DFT results

formula, method, shortest interfacial contact distance [Å]
GeO2(10-11) (P3121)/C(110) (Fd-3m) junction, r²SCAN+rVV10, 1.39